Calculated properties

MoMnFeGa (No. 216), gallium-site tin, 1/8 substitution by DFT (PBEsol) -> density of electronic states g(E) within roughly 0.4 eV on either side of the Fermi level 0.602 states/eV per atom
Ni5PtAl2 (I4/mmm) by r2SCAN meta-GGA -> density of electronic states g(E) within roughly 0.4 eV on either side of the Fermi level 0.579 states/eV per atom, spin polarisation of the electronic states near the Fermi level -51.60 %, G_Hill 102.9 GPa, isotropic Young's modulus in the Voigt–Reuss–Hill (VRH) scheme 264.9 GPa, largest on-site spin moment 0.444 Bohr magnetons, mixing energy relative to Ni3Al and Pt3Al in the Pm-3m structure -16.82 meV per atom
Ra2TlTaO6 (No. 225) by r2SCAN meta-GGA -> ΔEf -2.61 eV per atom
V7Ru (No. 229) by MS1 -> density of electronic states g(E) within roughly 0.4 eV on either side of the Fermi level 1.296 states/eV per atom
PtNiAgAl3 (P3m1) by r2SCAN meta-GGA -> density of electronic states g(E) within roughly 0.4 eV on either side of the Fermi level 0.339 states/eV per atom
Ba3Al2GeSi (Imm2), (100) surface, 10.7 Å film by DFT (PBEsol) -> E_surf 0.87 J/m^2
CsPbTlCl6 (No. 149), (11-20)-oriented surface, film 7.2 angstroms in thickness by DFT (PBEsol) -> conduction band minimum below the vacuum level 4.60 eV
TiTa4NbC6 (No. 25), titanium-site hafnium, 1/4 substitution by DFT (PBEsol) -> density of electronic states g(E) within roughly 0.4 eV on either side of the Fermi level 0.316 states/eV per atom